Task: estimate the GGA-PBE result for intermetallic W3Au (Fm-3m) (remark: doubtful: the cell and its end members may not have kept one structure).
Answer: energy of mixing from W and Au in the Im-3m structure 549.9 meV/atom

Task: estimate the WC result for intermetallic WAu (Pm-3m) (remark: doubtful: it includes the strain energy of another functional's geometry).
Answer: energy of mixing from W and Au in the Im-3m structure 746.8 meV/atom